Calculated properties

We ran TASK on triclinic C4H8N10O8 (P-1) (at 1.5 gigapascals) (remark: doubtful) and found that its mean electron mass is 4.80 electron masses.